formula; case; theory; result
the first transition state in the aqueous cleavage of the In-O bond of InCl2(H2O)-OIn(OH)2(H2O) (a cluster model of In2O3) by F⁻; "3 further explicit waters, etchant at 1 mol/L, a path on which the metal first binds the new group; at this point: In-F forms"; B3LYP-D4/C-PCM; "In–O(leaving group) distance 2.195 angstrom; modulus of the imaginary frequency ωi 86 1/cm; forming In–F bond distance 2.900 angstrom; attack angle relative to the bond to the leaving group 89 deg"
third transition state in the aqueous cleavage of the In-O bond of In(OH)2(H2O)-OZn(OH)(H2O)2 (a cluster model of an oxide of In, Ga, Zn or Sn, such as IGZO or ITO) by F⁻; "3 further explicit waters, etchant at 1 mol/L, a path on which the metal first binds the new group; at this point: In-O breaks"; B3LYP-D4/C-PCM; "In–O(leaving group) distance 3.167 angstrom; modulus of the imaginary frequency ωi 74 1/cm"
third transition state in the aqueous cleavage of the In-O bond of [In(OH)3-OSi(OH)3]⁻ (a cluster model of a silicate of In) by HF; "3 further explicit waters, etchant at 1 mol/L, a path on which the metal first binds the new group; at this point: In-O breaks"; B3LYP-D4/C-PCM; "In–O(leaving group) distance 2.664 angstrom; modulus of the imaginary frequency ωi 67 1/cm"